DFT results

Zr₈C₃N₄O (space group R3̄m), Si_C, substituted fraction x = 1/6 | HISS | DOS within ~0.4 eV of EF 0.222 states/eV per atom
V₃W (space group P4/mmm), Mo_W, substituted fraction x = 1/8 | HSE | DOS within ~0.4 eV of EF 1.057 states/eV per atom
Ti₃AuAl₂ (space group P4/mmm) | GGA-PBEsol | DOS within ~0.4 eV of EF 0.896 states/eV per atom
V2Pd (space group Fd-3m), Co substituting for Pd, 1 in 8 | r²SCAN | DOS within ~0.4 eV of EF 0.859 states/eV per atom | DOS spin polarization near EF 1.49 % | largest single-site spin moment (m_max) 1.834 μB
Ta2WS5Se (space group Cm), P substituting for S (site 3 of 3), 1 in 20 | optB88-vdW | DOS within ~0.4 eV of EF 0.554 states/eV per atom
Sc4Ru3Co (space group I4/mmm), neutral H interstitial, 32-atom cell | HSE03 | DOS within ~0.4 eV of EF 0.477 states/eV per atom
In₂TeSe (space group R3̄m), P_Se, substituted fraction x = 1/7 | r²SCAN | DOS within ~0.4 eV of EF 0.425 states/eV per atom
MgY₄AuZn₂ (space group R3̄m), neutral Y_Mg, calculated in a cell of 32 atoms | WC | DOS within ~0.4 eV of EF 0.943 states/eV per atom
Y₃CuAl₃ (space group P1̄), Ge_Al (next to 2 Al), substituted fraction x = 1/12 | r²SCAN | DOS within ~0.4 eV of EF 0.702 states/eV per atom
Au14ZnIn (space group P4/mmm), neutral In interstitial, 32-atom cell | HSE | DOS within ~0.4 eV of EF 0.239 states/eV per atom
Ti2CrCoPt2Al2 (space group P-4m2), neutral Co-on-Pt antisite (site 1 of 2), 32-atom cell | GGA-PBEsol (remark: doubtful) | DOS within ~0.4 eV of EF 0.602 states/eV per atom | DOS spin polarization near EF 23.09 % | total spin magnetic moment of the cell 2.946 μB | largest single-site spin moment (m_max) 1.144 μB
V2Sn2S5Se3 (space group Pm), Cl substituting for Se (site 2 of 3), 1 in 6 | rVV10 (remark: doubtful: the cells may differ in a second way, such as a distortion that only some of them made, so their differences needn't come from the stated change) | DOS within ~0.4 eV of EF 0.485 states/eV per atom | DOS spin polarization near EF 55.16 %
InSnSb (space group P3m1), Ga_Sn, doped with 11.1% gallium | LDA | DOS within ~0.4 eV of EF 0.430 states/eV per atom
SrPtAl6 (space group P4/mmm), neutral Al vacancy (5-fold site), 32-atom cell | HSE | DOS within ~0.4 eV of EF 0.274 states/eV per atom
YLuInSc₃Pd₆ (space group Imm2) | optB88-vdW | DOS within ~0.4 eV of EF 0.608 states/eV per atom
LaScIn (space group P4/nmm), Zn substituting for In, 1 in 8 | HSE | DOS within ~0.4 eV of EF 0.919 states/eV per atom